[r2SCAN+rVV10] eta-TiNi3 (P63/mmc): density = 8.24 g/cm³, energy above competing phases = -101 meV/atom, cohesive energy = 5.38 eV/atom, states at Fermi level = 0.17 per eV per atom
[r2SCAN meta-GGA] Fe4GeSiB2 (I4/mcm): density = 7.13 g/cm³, cohesive energy = 5.01 eV/atom, states at Fermi level = 0.264 per eV per atom
[r2SCAN meta-GGA] Fe2Pd (P63/mmc): density = 9.27 g/cm³, energy above competing phases = 93 meV/atom, cohesive energy = 4.46 eV/atom, states at Fermi level = 0.56 per eV per atom
[r2SCAN meta-GGA] KPt2Zn4 (P4/mmm): density = 7.72 g/cm³, energy above competing phases = 223 meV/atom, cohesive energy = 2.81 eV/atom, states at Fermi level = 0.28 per eV per atom
[r2SCAN+rVV10] Cs2Be17NiHf18Te18 (C2): density = 7.15 g/cm³, cohesive energy = 4.92 eV/atom, states at Fermi level = 0.247 per eV per atom
[r2SCAN+U] magnesium metavanadate (C2/c): density = 3.04 g/cm³, energy above competing phases = -11 meV/atom
[r2SCAN+rVV10] SrCaMgGeSiO7 (P21): density = 3.72 g/cm³, energy above competing phases = 29 meV/atom, cohesive energy = 5.86 eV/atom
[r2SCAN+rVV10] La3Cu3Sb4 (I-43d): density = 7.62 g/cm³, energy above competing phases = -16 meV/atom, cohesive energy = 4.57 eV/atom